Q: What does rev-vdW-DF2 give for Ni2 cluster adsorbed on Si(111) with 1 ML H (H to top Si atom ratio of 1:1) (minimum-energy geometry found, adsorbate–surface reaction allowed) (remark: the same calculation in r2SCAN+rVV10 missed its lab check; an atom lies within the surface; the lowest form lies wholly beneath the top layer; includes the cost of raising sunken adatoms to the surface; it reacts with the surface, and a lower structure may well be missing)?
A: The −E_form per atom of the adsorbed cluster, relative to isolated adatoms (positive = stable) is 0.02 eV.

Task: estimate the r²SCAN result for a Si dangling bond (backed by two Si and one Ge, a model of the Pb1 centre) with B in place of the Si near the interface of SiO2 on Si0.75Ge0.25(001) with the in-plane lattice parameter of the Si0.75Ge0.25 fixed to that of Si (in the Si0.75Ge0.25, 1.0 Å away from interface 1) (remark: one site in one model; one charge is only metastable; the same calculation in HSE06 missed its lab check).
Answer: thermodynamic charge-state transition energy (0/-1) from the valence band top of Si0.75Ge0.25 0.64 eV

Task: estimate the HSE result for a Si vacancy near the interface of SiO2 on relaxed Si0.5Ge0.5(001) (8.9 Å into the Si0.5Ge0.5 from interface 2, at a site bonded to 2 Ge + 2 Si) (remark: one site in one model; this method missed its lab check).
Answer: 29Si isotropic hyperfine interaction at the main spin-bearing atom, charge state -1 -439.7 MHz

Q: What does rev-vdW-DF2 give for the elementary step Ir(CH2CHCH2)(CO)3* → Ir(CO)3* + CH2CHCH2* on Ir(111) at an O precoverage of 7.4 nm⁻² (A = 1.61 nm²) (remark: the barrier may be far too high, as the path may not begin at the reactant's lowest pose; a lower path, on which other bonds change too, may exist)?
A: The stretched Ir-C bond length in the TS geometry (bond breaking) is 2.48 Å, the magnitude of the TS imaginary frequency with the slab atoms held fixed is 136 cm⁻¹, the net atomic Bader charges summed over the adsorbate in the transition state is -0.43 e and the ZPE correction to Ea,fwd is -0.06 eV.